Compound; Space group; System; Method; Result
ordered MgTe0.5Se0.5; Cm; -; r²SCAN+rVV10 and r²SCAN; "second-order elastic constant C44 19.4 GPa; second-order elastic constant C55 15.9 GPa; second-order elastic constant C66 11.4 GPa; second-order elastic constant C15 2.1 GPa; second-order elastic constant C25 5.0 GPa; second-order elastic constant C35 -8.1 GPa"
ordered InSb0.5P0.5; I-42d; T = 300 K; r²SCAN+rVV10; "phononic part of the thermal conductivity for heat flow along the crystallographic a axis 14 W/m·K; b-direction phonon thermal conductivity kph 14 W/m·K; κ_lat (c axis) 13 W/m·K"
MnO6Sn2; P42/mnm; -; r²SCAN+U; "one-dimensional rms displacement of Mn atoms at 298 K 0.051 Å; one-dimensional rms displacement of Sn atoms at 298 K 0.053 Å; one-dimensional rms displacement of O atoms at 298 K 0.072 Å"
cubic B7BrCr3O13; -; -; r²SCAN+U and HSE06; "centre of the most intense infrared absorption band 965 cm-1; absolute infrared intensity of the most intense band 10367 km/mol; sum of IR intensities 21605 km/mol; highest longitudinal-optic (LO) polar mode frequency 1250 cm-1"